* Rb2CdCl2Br2 (I4/mmm), Te substituting for Br, 1 in 10: HSE06 calculated largest Eg near the Fermi energy 1.445 eV, calculated energy gap between occupied and unoccupied states 1.298 eV, net spin magnetization integrated over the cell 1 Bohr magnetons, largest single-site spin moment (m_max) 0.591 Bohr magnetons